According to DD-PBE0 on HSE06 geometries, Ga on Zn's site next to a vacancy of Zn in wurtzite ZnO in P63mc (charge +1, spin 1, about Cs symmetry, nucleus: Zn with 4 O at 1.94 to 2.00 Å, 2.0 Å from the atom with the most spin, mean of 2 alike, the higher in isotropic coupling's size of 2 such) (remark: the isotropic part lacks core polarization) has a ⁶⁷Zn isotropic hyperfine interaction A_iso of -9.99 MHz and a ⁶⁷Zn anisotropic hyperfine constant b (A∥ = a + 2b) of -1.02 MHz.